r2SCAN+rVV10 predicts that AlCaPdSr (R3m, rhombohedral) has a reflectivity (450 nm) of 61 %, a reflectivity (550 nm) of 61 %, a reflectivity (633 nm) of 71 % and a reflectivity (650 nm) of 71 %. r²SCAN gives Ca3Mg (P63/mmc, hexagonal) a reflectivity (450 nm) of 55 %, a reflectivity (550 nm) of 67 %, a reflectivity (633 nm) of 76 % and a reflectivity (650 nm) of 79 %. r²SCAN gives MgPt4Si3Y2 (P-4m2, tetragonal) a reflectivity (450 nm) of 40 %, a reflectivity (550 nm) of 44 %, a reflectivity (633 nm) of 51 % and a reflectivity (650 nm) of 53 %. r²SCAN predicts that HfPtZr (P4/mmm, tetragonal) has a reflectivity (450 nm) of 56 %, a reflectivity (550 nm) of 61 %, a reflectivity (633 nm) of 61 % and a reflectivity (650 nm) of 60 %. r²SCAN predicts that Au6Pd2Sn (P42/mnm, tetragonal) has a reflectivity (450 nm) of 49 %, a reflectivity (550 nm) of 55 %, a reflectivity (633 nm) of 65 % and a reflectivity (650 nm) of 66 %. r²SCAN gives Ca2IrPtGe4 (Amm2) a reflectivity (450 nm) of 42 %, a reflectivity (550 nm) of 43 %, a reflectivity (633 nm) of 44 % and a reflectivity (650 nm) of 44 %. r²SCAN gives AgGa2InLa (I-4m2, tetragonal) a reflectivity (450 nm) of 56 %, a reflectivity (550 nm) of 55 %, a reflectivity (633 nm) of 53 % and a reflectivity (650 nm) of 53 %. r²SCAN predicts that Ca2Rh5Si2Ti (P4/mbm, tetragonal) has a reflectivity (450 nm) of 45 %, a reflectivity (550 nm) of 46 %, a reflectivity (633 nm) of 48 % and a reflectivity (650 nm) of 49 %. r²SCAN predicts that Rh6Sn3B2Bi2 (P-62m) has a reflectivity (450 nm) of 47 %, a reflectivity (550 nm) of 46 %, a reflectivity (633 nm) of 51 % and a reflectivity (650 nm) of 53 %. r²SCAN gives Ga2YZn5 (Immm, orthorhombic) a reflectivity (450 nm) of 61 %, a reflectivity (550 nm) of 59 %, a reflectivity (633 nm) of 59 % and a reflectivity (650 nm) of 59 %. r²SCAN gives SbTiV (Pmmn, orthorhombic) a reflectivity (450 nm) of 53 %, a reflectivity (550 nm) of 51 %, a reflectivity (633 nm) of 53 % and a reflectivity (650 nm) of 54 %. r²SCAN predicts that Y4AuAl12 (Im-3m) has a reflectivity (450 nm) of 61 %, a reflectivity (550 nm) of 62 %, a reflectivity (633 nm) of 59 % and a reflectivity (650 nm) of 59 %. r²SCAN gives CaAl (Pbcm) a reflectivity (450 nm) of 54 %, a reflectivity (550 nm) of 56 %, a reflectivity (633 nm) of 60 % and a reflectivity (650 nm) of 60 %. r²SCAN predicts that BaNiSn3 (I4mm, tetragonal) has a reflectivity (450 nm) of 55 %, a reflectivity (550 nm) of 56 %, a reflectivity (633 nm) of 59 % and a reflectivity (650 nm) of 59 %. r²SCAN gives CuHfIn2 (P4/mmm, tetragonal) a reflectivity (450 nm) of 53 %, a reflectivity (550 nm) of 54 %, a reflectivity (633 nm) of 52 % and a reflectivity (650 nm) of 51 %. r²SCAN predicts that Ge2PdZr2 (C2/m, monoclinic) has a reflectivity (450 nm) of 45 %, a reflectivity (550 nm) of 50 %, a reflectivity (633 nm) of 51 % and a reflectivity (650 nm) of 51 %. r²SCAN gives Al4LiPd2 (R-3m, rhombohedral) a reflectivity (450 nm) of 30 %, a reflectivity (550 nm) of 52 %, a reflectivity (633 nm) of 85 % and a reflectivity (650 nm) of 86 %. r²SCAN predicts that Ag2Ca4InZn (R-3m, rhombohedral) has a reflectivity (450 nm) of 46 %, a reflectivity (550 nm) of 30 %, a reflectivity (633 nm) of 63 % and a reflectivity (650 nm) of 68 %. r²SCAN gives SnMo6S8 (R-3) a reflectivity (450 nm) of 42 %, a reflectivity (550 nm) of 42 %, a reflectivity (633 nm) of 42 % and a reflectivity (650 nm) of 42 %. r²SCAN predicts that Ca3Rh3Zn (Cmcm) has a reflectivity (450 nm) of 52 %, a reflectivity (550 nm) of 53 %, a reflectivity (633 nm) of 54 % and a reflectivity (650 nm) of 55 %. r2SCAN+rVV10 gives AsIF3 (Pc) a reflectivity (450 nm) of 18 %, a reflectivity (550 nm) of 22 %, a reflectivity (633 nm) of 21 % and a reflectivity (650 nm) of 21 %. r²SCAN predicts that Au2SnSr (Pnma, orthorhombic) has a reflectivity (450 nm) of 54 %, a reflectivity (550 nm) of 58 %, a reflectivity (633 nm) of 60 % and a reflectivity (650 nm) of 61 %. r²SCAN gives Cu3Mg2P (P63/mmc, hexagonal) a reflectivity (450 nm) of 53 %, a reflectivity (550 nm) of 54 %, a reflectivity (633 nm) of 50 % and a reflectivity (650 nm) of 50 %. r²SCAN gives beta-PaH3 (Pm-3n) a reflectivity (450 nm) of 26 %, a reflectivity (550 nm) of 31 %, a reflectivity (633 nm) of 34 % and a reflectivity (650 nm) of 35 %. r²SCAN gives BFe4Lu (P6/mmm, hexagonal) a reflectivity (450 nm) of 54 %, a reflectivity (550 nm) of 58 %, a reflectivity (633 nm) of 59 % and a reflectivity (650 nm) of 59 %. r2SCAN+rVV10 gives PS2Se3Sn6 (C2/m, monoclinic) a reflectivity (450 nm) of 66 %, a reflectivity (550 nm) of 62 %, a reflectivity (633 nm) of 57 % and a reflectivity (650 nm) of 57 %. r²SCAN predicts that Ni2CoSb (P4/mmm) has a reflectivity (450 nm) of 54 %, a reflectivity (550 nm) of 57 %, a reflectivity (633 nm) of 55 % and a reflectivity (650 nm) of 56 %. r²SCAN predicts that Pa2N2Po (I4/mmm) has a reflectivity (450 nm) of 36 %, a reflectivity (550 nm) of 34 %, a reflectivity (633 nm) of 31 % and a reflectivity (650 nm) of 31 %. r²SCAN predicts that Al2La3Sn4 (C2/m, monoclinic) has a reflectivity (450 nm) of 47 %, a reflectivity (550 nm) of 45 %, a reflectivity (633 nm) of 47 % and a reflectivity (650 nm) of 48 %. r²SCAN gives CrRh6W (P4/mmm, tetragonal) a reflectivity (450 nm) of 66 %, a reflectivity (550 nm) of 69 %, a reflectivity (633 nm) of 68 % and a reflectivity (650 nm) of 67 %. r²SCAN predicts that IrRh4Y5 (P4/mmm, tetragonal) has a reflectivity (450 nm) of 31 %, a reflectivity (550 nm) of 46 %, a reflectivity (633 nm) of 58 % and a reflectivity (650 nm) of 60 %. r²SCAN gives Ca3Pb (Pm-3m, cubic) a reflectivity (450 nm) of 55 %, a reflectivity (550 nm) of 58 %, a reflectivity (633 nm) of 54 % and a reflectivity (650 nm) of 53 %.